Calculated properties

[DFT (r2SCAN)] KCu3F9 (space group Amm2): density of states at the Fermi energy = 0.075 per eV per atom
[r²SCAN+rVV10] Ba2AlSe4 (space group P21/m): density of states at the Fermi energy = 0.073 per eV per atom
[DFT (r2SCAN)] Eu5Zr3S12 (space group P-62m): density of states at the Fermi energy = 0.94 per eV per atom
[r²SCAN+rVV10] Ba3Cu2As4 (space group C2/m): density of states at the Fermi energy = 0.041 per eV per atom